DFT results

At the DFT (LDA) level, AlGa3O6 (R3) shows a hole mass (harmonic mean over directions) of 1.436 m_e.

At the DFT-PBE level, Ba2ZrTiO6 (P4mm) (started as Cm) shows a lowest optical phonon at the zone centre (negative if imaginary) of 82.28 cm⁻¹, a mean electronic relative permittivity of 5.234, a long-wavelength refractive index (mean over directions) of 2.288 and a birefringence (extraordinary less ordinary index) of -0.101.

At the PET-MAD-S 1.6 (machine-learned potential) level, hexagonal Mo-Ga compound Mo$_{2}$Ga (P6$_{3}$/mmc) shows an elastic constant C44 of 7.74 GPa and a Poisson's ratio (Hill average) of 0.426.

At the vdW-DF-cx level, C15 ScAl2 (Fd-3m) shows a density of states within about 0.2 eV of the Fermi level of 0.604 states/eV per atom.